1. α-cristobalite SiO2(101) surface with 4.9 single silanol groups per nm², N atom (in C3H10HfNO2; bonded to 2 C and Hf) of the adsorbed product of the step O-Hf(NEtMe)2(OH)* + H2O → O-Hf(NEtMe)(OH)2* + HNEtMe (earlier: Hf(NEtMe)4 binds at O-H and loses NEtMe as HNEtMe, then H2O replaces the grafted group's NEtMe with OH, releasing HNEtMe), at a coverage of 0.61/nm²: r²SCAN+rVV10 (remark: the product may have lower forms) r(N-C) 1.46 Å, r(N-Hf) 2.00 Å, Δz above the uppermost heavy atom of the adsorbate-free surface 2.7 Å